First-principles data

Compound, Space group, Case, Functional, Remark, Result, measured
BiSbTe2, P3m1, "-3.6% biaxial strain parallel to (0001), zero out-of-plane strain", PBE+D3, -, "energy relative to the unstrained cell 30.07 meV/atom; mean in-plane stress, positive in tension -4.298 GPa", -
W2NbTaS8, Cmmm, -, DFT (LDA), -, density 6.635 g/cm³; mean distance to the nearest neighbour 2.365 Å; lattice constant a 8.298 Å; lattice constant b 8.358 Å; lattice constant c 6.481 Å; mean distance from the S site to its 3 nearest neighbours 2.397 Å, -
Re2SeTe3, P21/m, -, DFT (LDA), -, computed band gap 0.00 eV, -
HfTi3Ge2Si6, P2, -0.75% biaxial strain in the (001) plane, DFT-PBE, -, "density of states within about 0.4 eV of the Fermi level 0.362 states/eV per atom; energy relative to the unstrained cell 1.819 meV/atom; mean in-plane stress, positive in tension -2.295 GPa", -
Nb4InC3, P63/mmc, -1.6% uniaxial strain along [0001], DFT-PBEsol, -, mean transverse strain 0.368 %, -
Si5Ge4Sn, R3m, "(0001) biaxial strain, ε = +1.6%", GFN1-xTB (tight binding), -, "energy relative to the unstrained cell 5.038 meV/atom; mean in-plane stress, positive in tension 2.095 GPa", -
cubic GeS, Fm-3m, -, DFT-PBE, -, shear modulus (Hill average) 49.25 GPa; Young's modulus (Hill average) 118.0 GPa; elastic constant C11 172.6 GPa; elastic constant C12 11.52 GPa; elastic constant C44 35.05 GPa, -
MoC, P3m1, -1.5% biaxial strain in the (0001) plane, DFT (r2SCAN), -, computed band gap 0.00 eV, "unstrained MoC (NaCl type, Fm-3m): band gap = 0 eV (a metal, no gap)"
GeSb2O6, R3, -, DFT-PBEsol, -, elastic constant C13 15.39 GPa; elastic constant C33 222.2 GPa; elastic constant C44 34.19 GPa; Poisson's ratio (Hill average) 0.291; longitudinal speed of sound in a polycrystal 4.517 km/s; transverse speed of sound in a polycrystal 2.452 km/s, -
NiSi3P4, I-42m, under 4 GPa, DFT-PBE, without LO-TO splitting, top optical phonon 509 cm-1, -
ReMoW2S8, P3m1, -, PBE+D3(BJ), -, lattice constant a 3.148 Å; lattice constant c 24.05 Å; density 7.291 g/cm³; mean distance to the nearest neighbour 2.402 Å; shortest distance from Re to its first shell of neighbours 2.393 Å; longest distance from Re to its first shell of neighbours 2.397 Å, -
SnMgO2, P4/nmm, -, PBE+D3(BJ), -, volume 14.5 Å³/atom, -
Hg3Cu6As4S12, R3, uniaxial strain ε = +1% along [0001], revPBE+D3(BJ), -, mean electron mass 0.12 m_e, -
GaAlCs2S4, C2, "+2.4% biaxial strain parallel to (001), zero out-of-plane strain", DFT (r2SCAN), doubtful, hole mass (harmonic mean over directions) 2.589 m_e, -
MoSnTeO8, P3m1, -, PBE+D3(BJ), -, volume 16.4 Å³/atom, -
HfZrMo2N4, Pmm2, +2% biaxial strain in the (001) plane, DFT (r2SCAN), -, "density of states within about 0.2 eV of the Fermi level 0.245 states/eV per atom; energy relative to the unstrained cell 16.01 meV/atom; mean in-plane stress, positive in tension 11.59 GPa", -